Simulation summary

DD-PBE0 on HSE06 geometries run on baddeleyite-type hafnium dioxide, substitutional Mg impurity at the Hf site, spin-1/2 center with charge -1 and roughly C1 symmetry (remark: this charge is never the stable one) finished: total spin population on the Hf atoms = -0.03 electrons, total spin population on the Mg atoms = 0.00 electrons, total spin population on the O atoms = 1.03 electrons
PBEsol ΔSCF on r2SCAN+rVV10 geometries run on Ru(0001)-(2×2) with 0.25 ML of O in hcp sites, Cl atom (in Cl4Si2; bonded to Si, and to Ru of the surface; Cl-Si 2.21 Å, Cl-surface Ru 2.53 Å) of reacted Si2Cl6 (split into Cl4Si2 (on O and Ru) and 2 × Cl (on Ru)), adsorption density 0.99 nm⁻² (remark: its lab check passed, but had no case like this; other products may be lower) finished: binding energy E_b of the chlorine 2p3/2 level with respect to the Fermi energy after calibration to one experimental line = 198.91 eV
optB88-vdW//rev-vdW-DF2 run on the reaction Mo(NH3)(PF3)* → Mo(NH2)(PF3)* + H* on Mo/N-terminated β-Mo2N(001) (remark: the same calculation in rev-vdW-DF2 missed its lab check) finished: activation barrier relative to the adsorbed reactant = 0.75 eV
DFT (r2SCAN) run on InGaZnO₄ (indium gallium zinc oxide) in P2/m, native Ga interstitial, cation-ordered cell, M = 0 μB at charge +3, M = 1 μB at charge +2, metastable structure in charge state +3 (remark: the same atoms are lower as another defect; one charge is never the lowest (negative U); this method missed its lab check) finished: charge-state transition level (3+/2+) referenced to the VBM = 1.57 eV, charge-state transition level (3+/2+) under the CBM = 0.22 eV
DFT (r2SCAN) run on an O vacancy holding one H in amorphous In-Zn oxide (In:Zn = 1:3), charge -1, with H bonded to Zn at 1.62 Å, Zn at 1.66 Å, and 2.45 Å from the nearest O (remark: a learned potential made the glass; this method's wavenumbers just missed their lab check) finished: frequency of the highest harmonic H mode = 1668 cm⁻¹, Bader charge on H = -0.42 e
hybrid DFT (HSE06) run on α-quartz silicon(IV) oxide, substitutional C impurity at the O site neighboring a substitutional N impurity at the O site, charge 0, spin 1/2, about C1 symmetry, nucleus: Si with 3 O at 1.61 to 1.63 Å and 1 N at 1.76 Å, 2.94 Å from the atom with the most spin finished: Voronoi spin population of the atom = 0.015 electrons, l = 0 projected spin population in the atom's PAW sphere = 0.001 electrons, spin-up minus spin-down p occupation in the atom's PAW sphere = 0.004 electrons, d-projected spin magnetization within the atom's PAW sphere = 0.005 electrons
DFT (r2SCAN) run on β-Si3N4 in P63/m, C on Si's site next to interstitial O, charge -2 (remark: such values missed their lab check) finished: Si 2p binding energy shift from the defect-free crystal in the initial-state approximation, for one atom 3.6 Å from the defect centre (lower value of 2 site types at this distance) = -0.80 eV, initial-state Si 2p core-level shift (CLS, binding-energy scale) from pristine bulk for one atom in the shell 3.6 Å from the defect center, higher in value of the shell's 2 site classes = -0.65 eV, initial-state N 1s core-level binding energy shift relative to the pristine crystal for an atom 3.8 Å from the defect center = -0.81 eV, initial-state Si 2p core-level binding energy shift relative to the pristine crystal for an atom 4.0 Å from the defect center = -1.88 eV, initial-state N 1s core-level binding energy shift relative to the pristine crystal for an atom 4.1 Å from the defect center = -1.22 eV, initial-state Si 2p core-level binding energy shift relative to the pristine crystal for an atom 4.2 Å from the defect center = -1.91 eV
r2SCAN+rVV10 run on polar orthorhombic (Pca21) ZrO2 with Ti on 6.25% of the cation sites, (001) film at +1% biaxial strain, one quasi-random Zr30Ti2O64 cell, single domain, axis 1 the long one and 3 along the polarization as counted from fluorite (remark: not checked against measurements) finished: C44 = 80 GPa, C55 = 67 GPa, C66 = 106 GPa
DFT (r2SCAN) run on Mo (molybdenum) in Im-3m, Ti_Mo + O_i defect complex, periodic simulation cell of 108 sites (remark: not checked against measurements) finished: binding energy of the lowest-energy configuration found (positive = attractive) = 0.853 eV
ωB97M-V//ωB97X-D3(BJ) run on the gas-phase dissociative electron attachment e⁻ + Zr(NMe2) → Zr + NMe2⁻ (remark: not checked against measurements; a ground state's spin is unsure; an atom's spin-orbit lowering may be too small) finished: thermochemical reaction threshold ΔE(0 K) = 2.96 eV
RPBE run on C diffusion along the Σ5 (310)[001] symmetric tilt grain boundary in fcc Rh (remark: the same calculation in r2SCAN missed its lab check) finished: migration activation energy E_m of the C interstitial along [001] = 0.71 eV, migration activation energy E_m of the C interstitial along [1-30] = 0.88 eV
HSE06 on r2SCAN geometries run on amorphous multicomponent oxide with In, Ga and Zn cations in a mole ratio of 5:1:6, O atom (bonded to 1 In, 1 Ga and 1 Zn; 3.27 Å from the defect) at an O vacancy holding one H (charge -1; as H on metal; the missing O was bonded to 2 In and 2 Zn; nearest metals Zn at 2.0 Å, Zn at 2.1 Å, In at 2.1 Å, In at 2.3 Å and In at 3.7 Å) (remark: such values missed their lab check; a learned potential made the glass; metals trap two of the electrons, and in HSE06 such forms are almost never as stable as charge +1; includes a lasting rearrangement of the glass) finished: C_Q(¹⁷O) = 5.44 MHz